DFT results

In2AsSb in P3m1, Sn substituting for Sb (site 1 of 3), 1 in 9
functional: r2SCAN+D3(BJ)-ATM
remark: doubtful: it includes the strain energy of another functional's geometry
substitution energy E_sub: 0.9 eV

HfTa2C3 in C2/m, Zr substituting for Ta, 1 in 10
functional: DFT-r2SCAN
substitution energy E_sub: -0.7 eV

alpha-elemental tin in Fd-3m, P_Sn center, 1 in 32
functional: DFT-r2SCAN
remark: doubtful
substitution energy E_sub: 0.6 eV

TaSn2S3Se3, Te substituting for S (site 1 of 3) in a sheet, 1 in 9
functional: DFT-r2SCAN
substitution energy E_sub: 0.8 eV

MgSe2Zn in R-3m, P_Se center, 1 in 26
functional: DFT-PBEsol
substitution energy E_sub: 2.0 eV

CaPd5 in P6/mmm, Au substituting for Pd (8-fold site), 1 in 30
functional: MACE-MPA-0 (machine-learned potential)
substitution energy E_sub: -0.3 eV

HfSi2Zr in P2_1/m, In_Si center (next to 3 Hf, 2 Si and 4 Zr), 1 in 16
functional: MACE-MPA-0 (machine-learned potential)
substitution energy E_sub: 2.2 eV

L12 Ag3In, Cd_Ag center, 1 in 24
functional: DFT (LDA)
remark: doubtful: it includes the strain energy of another functional's geometry
substitution energy E_sub: 0.0 eV

AlAs4Ga3 in Pmm2, In_Ga center (site 2 of 2), 1 in 12
functional: PET-MAD-S 1.6 (machine-learned potential)
substitution energy E_sub: 0.3 eV

AsCdMg2P in P3m1, Cu_Cd center, 1 in 6
functional: RPBE
remark: doubtful: it includes the strain energy of another functional's geometry
substitution energy E_sub: 0.2 eV

Ba2LaNbO6 in C2/m, Ti_La center, 1 in 4
functional: vdW-DF
remark: doubtful: it includes the strain energy of another functional's geometry
substitution energy E_sub: 1.2 eV

ZrTa2C3 in P-3m1, V substituting for Zr, 1 in 4
functional: DFT-r2SCAN
substitution energy E_sub: 1.8 eV

calcium pernitride in I4/mmm, P_N center, 1 in 16
functional: DFT-r2SCAN
substitution energy E_sub: 0.9 eV

Mg3O5Zn2 in R-3m, Sb_Mg center (site 2 of 2), 1 in 12
functional: DFT-r2SCAN
remark: doubtful: it includes the strain energy of another functional's geometry
substitution energy E_sub: 8.7 eV

CGe2Si2Sn in P1, Bi_Sn center (next to 2 C and 2 Ge), 1 in 6
functional: PET-OMAD-S (machine-learned potential)
substitution energy E_sub: 0.4 eV

In3Ga2AlN6 in P3m1, Cd substituting for In (site 3 of 3), 1 in 9
functional: PBE+D2
remark: doubtful: it includes the strain energy of another functional's geometry
substitution energy E_sub: 2.0 eV

delafossite copper indium oxide in R-3m, Sn_In center, 1 in 7
functional: DFT-r2SCAN
substitution energy E_sub: 1.1 eV

tantalum monoarsenide in I4_1md, Sb_As center, 1 in 18
functional: DFT-PBEsol
substitution energy E_sub: 1.6 eV

B2CTh in R-3m, O_B center, 1 in 12
functional: DFT-PBEsol
substitution energy E_sub: -0.1 eV

HfMg4N4 in P-43m, O_N center, 1 in 16
functional: revTPSS
remark: doubtful: it includes the strain energy of another functional's geometry
substitution energy E_sub: -1.9 eV

AlInS3 in R32, Hg_Al center, 1 in 6
functional: DFT-PBE
remark: doubtful: it includes the strain energy of another functional's geometry
substitution energy E_sub: 3.4 eV

AgAl3 in Cmmm, Pb_Al center (next to 4 Ag and 8 Al), 1 in 24
functional: BLYP
remark: doubtful: it includes the strain energy of another functional's geometry
substitution energy E_sub: 1.4 eV

CaCdGe2Li4 in R-3m, Sc_Ca center, 1 in 4
functional: MACE-MPA-0 (machine-learned potential)
substitution energy E_sub: 0.2 eV

Bi4S3Se3 in Pm, Pb_Bi center (site 7 of 8), 1 in 16
functional: DFT (LDA)
substitution energy E_sub: 0.4 eV

InLiOTe in Pmm2, Sn_In center, 1 in 8
functional: DFT-PBE
remark: doubtful: it includes the strain energy of another functional's geometry
substitution energy E_sub: 0.2 eV

Nb2SSe3 in P3m1, As_S center, 1 in 4
functional: MACE-MPA-0 (machine-learned potential)
remark: doubtful: it includes the strain energy of another functional's geometry
substitution energy E_sub: 1.9 eV

zinc-blende CdSe in F-43m, In substituting for Cd, 1 in 16
functional: DFT-PBE
remark: doubtful: it includes the strain energy of another functional's geometry
substitution energy E_sub: 0.6 eV

Hg2MgSTe2 in P3m1, Sb_Mg center, 1 in 4
functional: WC
remark: doubtful: it includes the strain energy of another functional's geometry
substitution energy E_sub: 2.9 eV

N3Sc2Y in P-3m1, O_N center (next to 3 Sc and 3 Y), 1 in 12
functional: vdW-DF
remark: doubtful: it includes the strain energy of another functional's geometry
substitution energy E_sub: -3.0 eV

HfO8Sn3 in P2/m, In_Sn center (site 2 of 2), 1 in 6
functional: PET-MAD-S 1.6 (machine-learned potential)
substitution energy E_sub: 2.2 eV

C2GeSi2Sn in P3m1, P_Si center (next to 4 C), 1 in 8
functional: DFT (LDA)
remark: doubtful: it includes the strain energy of another functional's geometry
substitution energy E_sub: 1.6 eV

rock-salt hafnium(IV) carbide, Zr_Hf center, 1 in 16
functional: DFT-PBEsol
remark: doubtful
substitution energy E_sub: 0.1 eV